| crystal | symmetry | system | theory | result |
|---|---|---|---|---|
| barium ruthenium platinum oxide BaRuPtO$_{6}$ | P312, no. 149 | - | r2SCAN | magnetic moment per atom 0.22 Bohr magnetons per atom |
| KBaBi intermetallic | P6$_{3}$/mmc, no. 194 | (11$\bar{2}$0) face, 12.1 Å film | r2SCAN+SOC | specific surface energy 0.42 J/m² |